HSE06 ΔSCF on r²SCAN geometries run on 4H-silicon carbide, complex formed by a substitutional Ge impurity at the Si site and a substitutional Ti impurity at the Si site (GeSi–TiSi), 4H polytype, charge 0, on the Si site with 4 C at 1.89 to 1.90 Å and the Si site with 4 C at 1.88 to 1.89 Å, atom: C with 2 Si at 1.86 Å, 1 Ge at 1.95 Å and 1 Ti at 2.01 Å, 2.0 Å from the defect (remark: such values missed their lab check) finished: carbon 1s core-electron binding energy minus its value at the same site in the defect-free lattice = -0.36 eV, C 1s core-level binding energy shift relative to the average over C sites in the perfect crystal = -0.33 eV
PBEsol ΔSCF on r²SCAN+rVV10 geometries run on OH-terminated β-Ga2O3(010) with 5.8 terminal and 5.8 bridging hydroxyls per nm², C atom (in CH3Ga; bonded to 3 H and Ga) of the adsorbed product of the step O-H* + O-GaMe2* → (O)2GaMe* + CH4 (earlier: GaMe3 binds at O-H and loses Me as CH4), 0.73 nm⁻² coverage (remark: not checked against measurements; the product may have lower forms) finished: C 1s core-level shift relative to C bonded to 3 H and Ga in gas-phase GaMe3 = -1.11 eV
r²SCAN ΔSCF on r²SCAN+rVV10 geometries run on adsorbate-free Mo(110), C atom (in CH3Zn; bonded to 3 H and Zn) of reacted ZnMe2 (split into CH3Zn (on Mo) and CH3 (on Mo)), 0.89 nm⁻² coverage (remark: not checked against measurements; other products may be lower; a charge-transfer final state, so the main line may lie higher) finished: ΔBE C 1s + φ (ref. C bonded to 3 H and Zn in gaseous ZnMe2, φ of the adsorbate-free surface) = -2.05 eV, final-state (screening) part of the C 1s shift (relative to C bonded to 3 H and Zn in gaseous ZnMe2, after adding the adsorbate-free surface's work function) = -2.29 eV
HSE06 ΔSCF on r²SCAN geometries run on diamond (carbon), complex formed by substitutional Ge and substitutional N (GeC–NC), charge +1, atom: C with 1 N at 1.52 Å and 3 C at 1.52 to 1.56 Å, 1.5 Å from the defect (remark: such values missed their lab check; one k-point can split like atoms by about 0.3 eV) finished: C 1s binding energy shift with respect to the pristine bulk = 2.28 eV
HSE06 ΔSCF on r²SCAN+rVV10 geometries run on α-cristobalite SiO2(101) with 4.9 single silanols per nm², C atom (in a molecule with no bond to the surface; bonded to 2 H, N and C; one of 8 alike) of intact adsorbed Hf(NEt2)4, coverage 0.61 per nm² (remark: not checked against measurements; at best metastable, as a reacted form is lower) finished: core-level C 1s binding-energy shift (relative to C bonded to 2 H, N and C in gaseous Hf(NEt2)4, a mean over 8 such atoms) = 0.34 eV
PBEsol ΔSCF on r²SCAN+rVV10 geometries run on bare (10-10) face of AlN, C atom (bonded to 2 H and C, and to Al of the surface) of intact adsorbed AlEt3, 1.08 nm⁻² coverage (remark: not checked against measurements; partly dissociated, with a bond stretched by over 18%; at best metastable, as a reacted form is lower) finished: XPS chemical shift of C 1s with respect to C bound to 2 H, C and Al in gaseous triethylaluminium = -0.15 eV
HSE06 ΔSCF on r²SCAN+rVV10 geometries run on bare InP(110), C atom (bonded to 3 F and C; one of 2 alike) of intact adsorbed hexafluoroacetylacetone (enol), coverage 0.68 per nm² (remark: not checked against measurements; less sure, as electrons probably drifted into a level that the hole pulls down) finished: core-level C 1s binding-energy shift relative to C bonded to 3 F and C in gaseous Hhfac, a mean over 2 such atoms = -2.31 eV
r²SCAN ΔSCF on r²SCAN+rVV10 geometries run on bare (100) face of TiN, C atom (bonded to 3 H and B, and to Ti of the surface; one of 2 alike) of intact adsorbed BMe3, 0.86 nm⁻² coverage (remark: not checked against measurements; the hole is probably overscreened in this small cell) finished: core-level C 1s binding-energy shift (relative to C bonded to 3 H and B in gaseous BMe3, after adding the adsorbate-free surface's work function) = -2.52 eV, final-state (screening) part of the C 1s shift (relative to C bonded to 3 H and B in gaseous BMe3, after adding the adsorbate-free surface's work function) = -2.44 eV
PBEsol ΔSCF on r²SCAN+rVV10 geometries run on hydroxylated hexagonal La2O3(0001) (10.0 OH/nm²), C atom (bonded to H and 2 C) of intact adsorbed hexafluoroacetylacetone (enol), 0.83 nm⁻² coverage (remark: not checked against measurements; one of several forms of this termination; the surface is metastable, as it has a lower form; a bond of the surface opens; a little less sure, as it converged slowly) finished: C 1s core-level shift relative to C bonded to H and 2 C in gas-phase Hhfac = -3.93 eV
HSE06 ΔSCF on r²SCAN+rVV10 geometries run on α-Al2O3(0001) chlorinated to 5.1 terminal Cl and 5.1 bridging OH per nm², C atom (in C4H10AlO; bonded to 3 H and C; 1.4 Å above the adsorbate-free surface's top heavy atom) of the adsorbed product of the step O-H* + AlMe2(OiPr) → O-AlMe(OiPr)* + CH4, 0.73 nm⁻² coverage (remark: not checked against measurements; the product may have lower forms) finished: C 1s core-level shift (CLS) referenced to the C atom with 3 H and one C as neighbors in an isolated AlMe2(OiPr) molecule = 0.54 eV
PBEsol ΔSCF on r²SCAN+rVV10 geometries run on adsorbate-free Ru(0001), C atom (bonded to 3 C and Hf) of intact adsorbed Hf(MeCp)2Me(OMe), 0.63 nm⁻² coverage (remark: not checked against measurements; partly dissociated, with a bond stretched by over 18%; at best metastable, as a reacted form is lower) finished: core-level C 1s binding-energy shift (relative to C bonded to 3 C and Hf in gaseous Hf(MeCp)2Me(OMe), after adding the adsorbate-free surface's work function) = -0.07 eV
HSE06 ΔSCF on r²SCAN+rVV10 geometries run on Si0.5Ge0.5(100) passivated with OH on the Si end and H on the Ge end of every dimer, switching sides from one dimer to the next in the row, C atom (in C4H10Al; bonded to 2 H, C and Al; one of 2 alike) of reacted AlEt3 (split into C4H11AlO (with OH from the slab, with no bond to the surface) and C2H5 (on Si)), 0.82 nm⁻² coverage (remark: not checked against measurements; one random arrangement of the alloy; other products may be lower) finished: XPS chemical shift of C 1s with respect to C bound to 2 H, C and Al in gaseous triethylaluminium = -0.76 eV
HSE06 ΔSCF on r²SCAN+rVV10 geometries run on clean (-111)-oriented monoclinic ZrO2 surface, C atom (bonded to 2 H, N and C, and to Zr of the surface) of intact adsorbed Zr(NEtMe)4, 0.75 nm⁻² coverage (remark: not checked against measurements) finished: shift in C 1s binding energy relative to C bonded to 2 H, N and C in gas-phase Zr(NEtMe)4 (TEMAZ) = -0.03 eV
r²SCAN ΔSCF on r²SCAN+rVV10 geometries run on β-Si3N4(0001) with 6.0 OH and 6.0 NH per nm², C atom (in C8H25N4Zr; bonded to 3 H and N; one of 8 alike) of reacted Zr(NMe2)4 (turned into C8H25N4Zr (with H from the slab, on O)), coverage 0.67 per nm² (remark: not checked against measurements; the surface is metastable, as it has a lower form; other products may be lower) finished: C 1s BE shift relative to the average over 8 C atoms with 3 H and one N neighbor in free Zr(NMe2)4 molecules = 0.13 eV, initial-state part of the C 1s shift (relative to C bonded to 3 H and N in gaseous Zr(NMe2)4, a mean over 8 such atoms) = 0.96 eV, relaxation (final-state) contribution to the C 1s core-level shift relative to C bonded to 3 H and N in gaseous Zr[N(CH3)2]4, mean over 8 such atoms = -0.83 eV
PBEsol ΔSCF on r²SCAN+rVV10 geometries run on (0001) face of wurtzite-structure ZnO after hydroxylation, carrying 5.6 OH bridges per nm², C atom (bonded to 3 H and N; C-N 1.45 Å; one of 4 alike) of intact adsorbed HfCp(NMe2)3, 0.92 nm⁻² coverage (remark: not checked against measurements; the slab has an unscreened polarization field; partly dissociated, with a bond stretched by over 18%; a bond of the surface opens) finished: BE(C 1s) − BE(C 1s of C bound to 3 H and one N in gas-phase HfCp(NMe2)3) = -2.73 eV
PBEsol ΔSCF on r²SCAN+rVV10 geometries run on bare monoclinic HfO2(-111), C atom (bonded to H, C and S; one of 2 alike) of intact adsorbed thiophene, coverage 0.76 per nm² (remark: not checked against measurements) finished: core-level C 1s binding-energy shift (relative to C bonded to H, C and S in gaseous thiophene) = -0.41 eV